First-principles data

- monoclinic BaMgVF6 (C2/c, #15): r2SCAN+U maximum atomic magnetic moment μ_max 2.22 μB, volume magnetization μ_0M 0.00 T, FM stabilisation energy against the most favourable competing order -16 meV per magnetic atom
- FeCo4Pt (P-6): r²SCAN maximum atomic magnetic moment μ_max 2.99 μB, volume magnetization μ_0M 1.72 T, magnitude of the spin polarization at the Fermi level 66 %, FM stabilisation energy against the most favourable competing order 138 meV per magnetic atom
- tetragonal VCo4H5 (I4/m, #87): r²SCAN maximum atomic magnetic moment μ_max 0.91 μB, volume magnetization μ_0M 0.39 T, magnitude of the spin polarization at the Fermi level 67 %
- YFeAl (Pnma): r²SCAN maximum atomic magnetic moment μ_max 2.74 μB, volume magnetization μ_0M 0.00 T, magnitude of the spin polarization at the Fermi level 0.00 %, FM stabilisation energy against the most favourable competing order -55 meV per magnetic atom; vs lab value: YFeAl (MgZn2 type, P63/mmc): saturation moment per atom 0.033 μB
- monoclinic MnAl4O8 (P2_1/c, #14): HSE maximum atomic magnetic moment μ_max 2.57 μB, volume magnetization μ_0M 0.00 T, FM stabilisation energy against the most favourable competing order -19 meV per magnetic atom
- tetragonal Co4Zn (I4/m, #87): r²SCAN maximum atomic magnetic moment μ_max 1.86 μB, volume magnetization μ_0M 1.44 T, magnitude of the spin polarization at the Fermi level 54 %, FM stabilisation energy against the most favourable competing order 160.5 meV per magnetic atom
- rhombohedral Na2RuSbO6 (R-3, #148): r²SCAN maximum atomic magnetic moment μ_max 1.40 μB, volume magnetization μ_0M 0.00 T, FM stabilisation energy against the most favourable competing order -230 meV per magnetic atom
- TiTaMn2 (Fm-3m): GGA-PBEsol (remark: the magnetic order is undecided) maximum atomic magnetic moment μ_max 0.17 μB, volume magnetization μ_0M 0.05 T, magnitude of the spin polarization at the Fermi level 9 %, FM stabilisation energy against the most favourable competing order 0.0 meV per magnetic atom
- NiSbO3 (R-3): r2SCAN+U maximum atomic magnetic moment μ_max 1.70 μB, volume magnetization μ_0M 0.00 T, FM stabilisation energy against the most favourable competing order -4 meV per magnetic atom
- monoclinic ZnScNb2N5 (Cm, #8): r²SCAN maximum atomic magnetic moment μ_max 0.09 μB, volume magnetization μ_0M 0.01 T, magnitude of the spin polarization at the Fermi level 1 %
- orthorhombic BaCoN (Pnma, #62): r²SCAN maximum atomic magnetic moment μ_max 1.54 μB, volume magnetization μ_0M 0.00 T
- orthorhombic CaCu2Co2AuGe2O12 (Pnnn, #48): HSE maximum atomic magnetic moment μ_max 0.74 μB, volume magnetization μ_0M 0.06 T, FM stabilisation energy against the most favourable competing order 6 meV per magnetic atom
- ScFe4Si2 (Pnnm): r²SCAN maximum atomic magnetic moment μ_max 2.43 μB, volume magnetization μ_0M 0.00 T, magnitude of the spin polarization at the Fermi level 0.00 %, FM stabilisation energy against the most favourable competing order -7 meV per magnetic atom
- cubic ScCo2 (Fd-3m, #227): r²SCAN maximum atomic magnetic moment μ_max 1.53 μB, volume magnetization μ_0M 0.60 T, magnitude of the spin polarization at the Fermi level 61 %, FM stabilisation energy against the most favourable competing order 72 meV per magnetic atom
- HoCrO4 (I41/a): r2SCAN+U (remark: 4f moments left out; the magnetic order is undecided) maximum atomic magnetic moment μ_max 0.80 μB, volume magnetization μ_0M 0.00 T, FM stabilisation energy against the most favourable competing order 0.0 meV per magnetic atom
- monoclinic NiPd2O5 (P2_1/c, #14): r2SCAN+U maximum atomic magnetic moment μ_max 1.62 μB, volume magnetization μ_0M 0.00 T, FM stabilisation energy against the most favourable competing order -13 meV per magnetic atom